Simulation summary

Task: estimate the TPSS result for rhombohedral AuRhSe2 in R-3m (remark: doubtful: it includes the strain energy of another functional's geometry).
Answer: formation energy per atom -0.2 eV per atom